DFT results

According to r2SCAN ΔSCF on r2SCAN+rVV10 geometries, a Br atom (bonded to Hf) of intact adsorbed HfBr4 on monoclinic HfO₂(1̄11) hydroxylated to 2.3 bridged and 2.3 terminal OH groups/nm² (at a coverage of 0.76/nm²) (remark: its lab check passed, but had no case like this; at best metastable, as a reacted form is lower; a bond of the surface opens) has a Br 3d5/2 binding energy (referenced to the vacuum level of the adsorbate-free surface, calibrated to one measured line) of 73.54 eV.